Calculated properties

We ran r2SCAN meta-GGA on Nb₅Ru₁₀ZnB₄ [P4/m, #83] and found that its field gradient Vzz (Zn) is 0.67 ×10²¹ V/m², its field gradient's asymmetry (Zn) is 0.00, its quadrupole coupling size (Zn) is 1.97 MHz, its highest NQR line (Zn) is 0.591 MHz, its field gradient Vzz (B) is 0.24 ×10²¹ V/m² and its field gradient's asymmetry (B) is 0.48.
We ran r2SCAN meta-GGA on Na₃LiNp₂S₆ [C2/m, #12] and found that its field gradient Vzz (Li) is 0.023 ×10²¹ V/m², its field gradient's asymmetry (Li) is 0.07, its quadrupole coupling size (Li) is 0.022 MHz and its highest NQR line (Li) is 0.011 MHz.
We ran r2SCAN+rVV10 on Li₂PoBr₆ [P3̄1m, #162] and found that its field gradient Vzz (Br) is 32.4 ×10²¹ V/m², its field gradient's asymmetry (Br) is 0.07, its quadrupole coupling size (Br) is 241 MHz and its highest NQR line (Br) is 121 MHz.
We ran r2SCAN meta-GGA on YPtZn3 [Cmcm] and found that its field gradient Vzz (Y) is 8.49 ×10²¹ V/m² and its field gradient's asymmetry (Y) is 0.02.
When Cs₂SrMgSb₂ [Ibam, #72] is calculated with r2SCAN+rVV10, the field gradient Vzz (Sb) is -10.5 ×10²¹ V/m², the field gradient's asymmetry (Sb) is 0.71, the quadrupole coupling size (Sb) is 138 MHz and the highest NQR line (Sb) is 38.4 MHz.
When YZnInSe3 [Pnma] is calculated with r2SCAN+rVV10, the field gradient Vzz (In) is -0.79 ×10²¹ V/m², the field gradient's asymmetry (In) is 1, the quadrupole coupling size (In) is 14.7 MHz and the highest NQR line (In) is 2.24 MHz.
We ran r2SCAN meta-GGA on Sc5Pt6In [Immm] and found that its field gradient Vzz (In) is -2.29 ×10²¹ V/m², its field gradient's asymmetry (In) is 0.55, its quadrupole coupling size (In) is 42.8 MHz and its highest NQR line (In) is 6.95 MHz.
We ran r2SCAN meta-GGA on SrCa₂PdO₅ [Immm, #71] and found that its field gradient Vzz (Sr) is 6.10 ×10²¹ V/m², its field gradient's asymmetry (Sr) is 0.23, its quadrupole coupling size (Sr) is 45.0 MHz, its highest NQR line (Sr) is 7.47 MHz, its field gradient Vzz (Ca) is -2.81 ×10²¹ V/m² and its field gradient's asymmetry (Ca) is 0.45.
When Li₂VBr₂Cl₂ [Cmmm, #65] is calculated with r2SCAN+U, the field gradient Vzz (Cl) is 2.00 ×10²¹ V/m², the field gradient's asymmetry (Cl) is 0.02, the quadrupole coupling size (Cl) is 3.94 MHz and the highest NQR line (Cl) is 1.97 MHz.
When Nb₂Ni₂Ru [P4/mbm, #127] is calculated with r2SCAN meta-GGA, the field gradient Vzz (Nb) is -2.38 ×10²¹ V/m², the field gradient's asymmetry (Nb) is 0.91, the quadrupole coupling size (Nb) is 18.4 MHz, the highest NQR line (Nb) is 2.85 MHz, the field gradient Vzz (Ni) is 7.70 ×10²¹ V/m² and the field gradient's asymmetry (Ni) is 0.58.
When LiAlS₃O₆Cl₄ [Pnma, #62] is calculated with r2SCAN+rVV10, the field gradient Vzz (Li) is -0.039 ×10²¹ V/m², the field gradient's asymmetry (Li) is 0.50, the quadrupole coupling size (Li) is 0.037 MHz, the highest NQR line (Li) is 0.020 MHz, the field gradient Vzz (Al) is 0.44 ×10²¹ V/m² and the field gradient's asymmetry (Al) is 0.40.
When SrRh2Sn [P63/mmc] is calculated with r2SCAN meta-GGA, the field gradient Vzz (Sr) is -9.38 ×10²¹ V/m², the field gradient's asymmetry (Sr) is 0.00, the quadrupole coupling size (Sr) is 69.2 MHz, the highest NQR line (Sr) is 11.5 MHz, the field gradient Vzz (Rh) is 4.71 ×10²¹ V/m² and the field gradient's asymmetry (Rh) is 0.00.
We ran r2SCAN+rVV10 on Fr2RbTlBr6 [Fm-3m] and found that its field gradient Vzz (Fr) is 0.00 ×10²¹ V/m², its field gradient Vzz (Rb) is 0.00 ×10²¹ V/m², its field gradient Vzz (Tl) is 0.00 ×10²¹ V/m², its field gradient Vzz (Br) is 25.9 ×10²¹ V/m², its field gradient's asymmetry (Br) is 0.00 and its quadrupole coupling size (Br) is 193 MHz.
We ran r2SCAN meta-GGA on Pd9In2Sn [P4/mmm] and found that its field gradient Vzz (In) is 0.39 ×10²¹ V/m², its field gradient's asymmetry (In) is 0.00, its quadrupole coupling size (In) is 7.26 MHz, its highest NQR line (In) is 1.21 MHz, its field gradient Vzz (Sn) is -0.69 ×10²¹ V/m² and its field gradient's asymmetry (Sn) is 0.00.
When C10H14N2O8P2Zn2 [P21/c] is calculated with r2SCAN+rVV10, the field gradient Vzz (N) is -6.25 ×10²¹ V/m², the field gradient's asymmetry (N) is 0.15, the quadrupole coupling size (N) is 3.09 MHz, the highest NQR line (N) is 2.43 MHz, the field gradient Vzz (Zn) is -1.19 ×10²¹ V/m² and the field gradient's asymmetry (Zn) is 0.87.
We ran r2SCAN+rVV10 on KYCuS3 [P21/m] and found that its field gradient Vzz (K) is -1.01 ×10²¹ V/m², its field gradient's asymmetry (K) is 0.50, its quadrupole coupling size (K) is 1.47 MHz, its highest NQR line (K) is 0.766 MHz, its field gradient Vzz (Y) is 3.97 ×10²¹ V/m² and its field gradient's asymmetry (Y) is 0.25.